With HSE06-D3(BJ)//r2SCAN+rVV10 with a CCSD(T) cluster correction, we obtain for the etch step (*O)SiF3 + HF(g) + H2O(g) → *OH + H2O(g) + SiF4(g) (HF breaking the last Si-O back bond, with H2O as the proton's relay; once the site has reacted with 2 HF) on α-quartz SiO₂(101̄0) with 7.6 × 10¹⁴ vicinal silanols cm⁻² (computational cell spanning 1.31 nm² in the surface plane) (remark: r2SCAN+rVV10 missed its lab check on barriers; a higher saddle may lie on the way; a lower path may exist; the saddle covers only a later part of the step) an activation energy from the adsorbed state of 1.51 eV and a transition state energy ETS referenced to the free reactants of 0.39 eV.